Calculated properties

r2SCAN+SOC gives Ag substituting for Mg in MgSc3Ru2 (P4/mmm) (25% Ag) a density of states within about 0.4 eV of the Fermi energy of 0.524 states/eV per atom.
WC predicts that substitutional strontium on the indium site in In2Au (#225) (substituted fraction x = 1/16) has a density of states within about 0.4 eV of the Fermi energy of 0.340 states/eV per atom.
MS0 predicts that substitutional nickel on the cobalt site (site 2 of 3) in Co6Rh (#139) (substituted fraction x = 1/30) has a density of states within about 0.4 eV of the Fermi energy of 0.776 states/eV per atom, a spin polarization near the Fermi level of -38.19 %, a total magnetization of the cell of 55.96 μB and a maximum atom-resolved spin moment of 1.897 μB.
GGA-PBEsol predicts that WHf23O6 (#5) has a density of states within about 0.4 eV of the Fermi energy of 0.637 states/eV per atom.
SCAN predicts that substitutional ruthenium on the aluminum site (site 1 of 2) in D022 Al3Ta (substituted fraction x = 1/27) has a density of states within about 0.4 eV of the Fermi energy of 0.316 states/eV per atom.
HISS gives Al4Pt2Co (#12) a density of states within about 0.4 eV of the Fermi energy of 0.129 states/eV per atom.
GGA-PBEsol predicts that substitutional lutetium on the scandium site (4-fold site) in CrSc2C2 (#12) (substituted fraction x = 1/12) has a density of states within about 0.4 eV of the Fermi energy of 0.595 states/eV per atom.
r2SCAN+rVV10 gives Ga4Cr3 (#12) a density of states within about 0.4 eV of the Fermi energy of 0.657 states/eV per atom.
r2SCAN+SOC gives a neutral Mo vacancy (site 3 of 5) in WMo14Al (P4/mmm) (32-atom cell) a density of states within about 0.4 eV of the Fermi energy of 0.676 states/eV per atom.
r²SCAN predicts that Zr2HfSc (#123) has a density of states within about 0.4 eV of the Fermi energy of 1.353 states/eV per atom.
GGA-PBEsol predicts that substitutional silver on the nickel site in Al9Cu4Ni2 (#164) (substituted fraction x = 1/6) has a density of states within about 0.4 eV of the Fermi energy of 0.238 states/eV per atom.
HSE06 predicts that Li substituting for Ag in Ag2CuSbSe4 (I-42m) (1 in 8) has a density of states within about 0.4 eV of the Fermi energy of 0.076 states/eV per atom.
r²SCAN gives TiW5Cu2 (P-4m2) a density of states within about 0.4 eV of the Fermi energy of 0.969 states/eV per atom.
r²SCAN predicts that NiPt5Ge3 (#8) has a density of states within about 0.4 eV of the Fermi energy of 0.263 states/eV per atom.
rSCAN gives a neutral tin vacancy in PtSnGe (#216) (24-atom supercell) a density of states within about 0.4 eV of the Fermi energy of 0.338 states/eV per atom.
GGA-PBEsol gives Al substituting for Zn (14-fold site) in PdNiZn5 (P4/mmm) (1 in 20) a density of states within about 0.4 eV of the Fermi energy of 0.366 states/eV per atom.
LDA gives substitutional zirconium on the titanium site (site 2 of 4) in Ti7C3N4 (#166) (14.3% Zr doping) a density of states within about 0.4 eV of the Fermi energy of 0.325 states/eV per atom.
LDA predicts that W2Ti (#227) has a density of states within about 0.4 eV of the Fermi energy of 0.551 states/eV per atom.
optB88-vdW gives a neutral zirconium vacancy in Ga3PtZr2 (#194) (36-atom supercell) a density of states within about 0.4 eV of the Fermi energy of 0.695 states/eV per atom.
GGA-PBEsol predicts that a neutral Mg-on-Ag antisite in Mg8YAg4 (C2/m) (26-atom cell) has a density of states within about 0.4 eV of the Fermi energy of 0.493 states/eV per atom.
HSE06 predicts that substitutional copper on the tungsten site in D019 Ir3W (#194) (substituted fraction x = 1/6) has a density of states within about 0.4 eV of the Fermi energy of 0.346 states/eV per atom.
GGA-PBEsol gives a neutral chromium vacancy in Cr4TaTi (#216) (24-atom supercell) a density of states within about 0.4 eV of the Fermi energy of 0.854 states/eV per atom.
HSE06 gives substitutional vanadium on the platinum site in Cr3Si-type PtTi3 (substituted fraction x = 1/8) a density of states within about 0.4 eV of the Fermi energy of 0.900 states/eV per atom.
SCAN+rVV10 predicts that Al10Ag5Cd (#44) (pair in the middle configuration) (remark: doubtful) has a density of states within about 0.4 eV of the Fermi energy of 0.361 states/eV per atom.